Simulation summary

At the DFT (r2SCAN) level, substitutional carbon on the oxygen site paired with substitutional fluorine on the oxygen site in monoclinic HfO2 (q = -1, 4-fold and 3-fold coordinated O sites, host O–Hf bond lengths 2.14–2.25 Å and 2.04–2.14 Å, respectively) (remark: such values missed their lab check) shows an O 1s initial-state CLS (binding-energy scale, perfect-crystal reference) of one atom at a distance of 3.3 Å from the defect centre of -0.20 eV, an O 1s initial-state CLS (binding-energy scale, perfect-crystal reference) of one atom at a distance of 4.0 Å from the defect centre of -0.08 eV and an O 1s initial-state CLS (binding-energy scale, perfect-crystal reference) of one atom at a distance of 4.8 Å from the defect centre of -0.48 eV.